When p-type carriers in monoclinic BaN4Ta2 (Cc) is calculated with HSE06 + SOC, the Seebeck coefficient at 600 K (doping 1e+18 per cm³) is 739 μV/K, the Seebeck coefficient at 600 K (doping 1e+19 per cm³) is 541 μV/K, the Seebeck coefficient at 600 K (doping 1e+20 per cm³) is 344 μV/K and the Seebeck coefficient at 600 K (doping 1e+21 per cm³) is 154 μV/K.

When electrons in BaAl2Si2 (Cmcm) is calculated with r2SCAN + SOC (remark: The undoped crystal's own electrons and holes change the coefficient by 10 μV/K or more up to 10²¹ per cm³ at 300 K, up to 10²¹ at 600 K and up to 10²¹ at 900 K, and the second set's often at heavier doping and lower temperature too. Those values hang on the overlap, and on giving electrons and holes the same relaxation time. r2SCAN can close a real gap), the Seebeck coefficient at 600 K (doping 1e+18 per cm³) is -5 μV/K, the Seebeck coefficient at 600 K (doping 1e+19 per cm³) is -5 μV/K, the Seebeck coefficient at 600 K (doping 1e+20 per cm³) is -6 μV/K and the Seebeck coefficient at 600 K (doping 1e+21 per cm³) is -6 μV/K.